Simulation summary

trigonal K3Li2RuF9 (P-3m1) by r2SCAN => effective density of valence states at 300 K 1.4e+21 per cm³, distance to the next valence band of its spin 1.46 eV, distance to the valence top of the other spin 0.74 eV
monoclinic RbAg2HfF8 (C2/m) by r2SCAN => effective density of valence states at 300 K 3e+20 per cm³, distance to the next valence band of its spin 0.67 eV, distance to the valence top of the other spin 0.37 eV
rhombohedral AgNi2RuO6 (R3) by r2SCAN+U => effective density of valence states at 300 K 1.8e+20 per cm³, distance to the next valence band of its spin 0.15 eV, distance to the valence top of the other spin 0.19 eV
monoclinic RbTi2Cl6 (C2/m) by r2SCAN+U+rVV10 => effective density of valence states at 300 K 6.9e+20 per cm³, distance to the next valence band of its spin 0.42 eV, distance to the valence top of the other spin 2.82 eV
Cs2LaNpSe4 (P-3m1) by r2SCAN+rVV10 => effective density of valence states at 300 K 3.5e+19 per cm³, distance to the next valence band of its spin 0.00 eV, distance to the valence top of the other spin 1.89 eV
HgTiVI6 (P312) by r2SCAN+U+rVV10 => effective density of valence states at 300 K 5e+18 per cm³, distance to the next valence band of its spin 0.57 eV, distance to the valence top of the other spin 0.02 eV
Ra2YbTaO6 (Fm-3m) by r2SCAN => effective density of valence states at 300 K 1.2e+20 per cm³, distance to the next valence band of its spin 0.00 eV, distance to the valence top of the other spin 0.32 eV
triclinic BaV3O8 (P-1) by r2SCAN+U => effective density of valence states at 300 K 7.7e+20 per cm³, distance to the next valence band of its spin 1.20 eV, distance to the valence top of the other spin 1.28 eV
tetragonal K2CoBr5 (I4mm) by r2SCAN+U+rVV10 => effective density of valence states at 300 K 5.7e+19 per cm³, distance to the next valence band of its spin 0.00 eV, distance to the valence top of the other spin 0.15 eV
monoclinic Na2SrNpO4 (P2/m) by r2SCAN => effective density of valence states at 300 K 4e+20 per cm³, distance to the next valence band of its spin 0.09 eV, distance to the valence top of the other spin 2.27 eV
triclinic C20H40CoN4O12 (P-1) by r2SCAN+rVV10 => effective density of valence states at 300 K 6.5e+20 per cm³, distance to the next valence band of its spin 0.06 eV, distance to the valence top of the other spin 0.67 eV
triclinic C30H32N6NiO4P2S4 (P-1) by r2SCAN+rVV10 => effective density of valence states at 300 K 2.8e+20 per cm³, distance to the next valence band of its spin 0.53 eV, distance to the valence top of the other spin 0.60 eV